{"formula": "In₃BP₄", "sg": "Pmm2", "xc": "DFT-r2SCAN", "mean electron mass [m_e]": 0.30}
{"formula": "RaTe3", "sg": "P-421m", "xc": "PBEsol+SOC", "remark": "doubtful", "mean electron mass [m_e]": 0.22}